Simulation summary

Compound; Symmetry; Theory; Result
triclinic C16H8N4O4; P-1; r²SCAN+rVV10; "electron occupation of the 2p subshell per carbon atom 2.5; normalized first moment of the occupied C 2p projected density of states about the VBM -5.28 eV; electron occupation of the 1s subshell per hydrogen atom 0.6; normalized first moment of the occupied H 1s projected density of states about the VBM -6.24 eV; electron occupation of the 2p subshell per oxygen atom 4.7; normalized first moment of the occupied O 2p projected density of states about the VBM -3.10 eV"
RbNaZn3O4; Cm; DFT-r2SCAN; "Bader volume averaged over Rb sites 22.0 Å^3; Bader volume averaged over Na sites 8.2 Å^3; Bader volume averaged over Zn sites 11.3 Å^3; Bader volume averaged over O sites 14.8 Å^3"
orthorhombic Gd2YTaO7; Cmcm; DFT-HSE06; "computed minimum direct band gap 5.21 eV; computed band gap with SOC 4.93 eV"
monoclinic Rb3Ce2PaS6; C2/m; r²SCAN+rVV10; "Ce 5d PDOS at EF (states/eV/Ce atom) 0.72; Ce 4f PDOS at EF (states/eV/Ce atom) 0.97; Pa 6d PDOS at EF (states/eV/Pa atom) 0.61; Pa 5f PDOS at EF (states/eV/Pa atom) 2.00; S 3p PDOS at EF (states/eV/S atom) 0.046"
SrPdCuAl5; Imm2; DFT-r2SCAN; "modulus of the copper nuclear quadrupole coupling e²Qq/h 2.52 MHz; highest Cu NQR frequency 1.27 MHz"
monoclinic Rb2CeBr8; C2/m; DFT-HSE06; computed band gap 2.2 eV
rhombohedral Hf2Fe3Ge; R-3m; DFT-r2SCAN; "Bader volume averaged over Hf sites 14.3 Å^3; Bader volume averaged over Fe sites 14.1 Å^3; Bader volume averaged over Ge sites 16.9 Å^3"
cubic La3Pd20Ge6; Fm-3m; DFT-r2SCAN; "principal EFG component Vzz at the Ge site 3.64 ×10²¹ V/m²; ηQ(Ge) 0.00; modulus of the germanium nuclear quadrupole coupling e²Qq/h 17.3 MHz; highest Ge NQR frequency 2.88 MHz"
tetragonal Sr2Au4In3Bi; P-4m2; DFT-HSE06; computed band gap with SOC 0.00 eV
monoclinic ScNb5C3; C2/m; DFT-r2SCAN; "free-carrier plasma energy without interband screening 2.87 eV; minimum principal-axis bare plasma energy ħω_p,min 2.27 eV; lowest-energy plasmon 20.66 eV; opaque-surface solar absorptance α_sol 45 %; daylight transmittance of a 10 nm film 23 %; energy width ΔE of the hyperbolic window 0.00 eV"
monoclinic Fe2Pd4Pt3; C2/m; r²SCAN+SOC; "magnetocrystalline anisotropy constant 0.64 MJ/m³; magnetocrystalline energy 0.26 meV per magnetic atom; μ₀H_K 2.0 T; hardness parameter κ 1.13; theoretical maximum energy product 127 kJ/m³; μ₀M_spin 0.80 T"
triclinic C28H24O4; P-1; r²SCAN+rVV10 shifted to the HSE06 gap; "RI at 589 nm (vibration direction 41° from b) 1.69; principal refractive index at 589 nm (axis inclined 32° to c) 1.91; principal refractive index at 589 nm (55° from a) 2.21"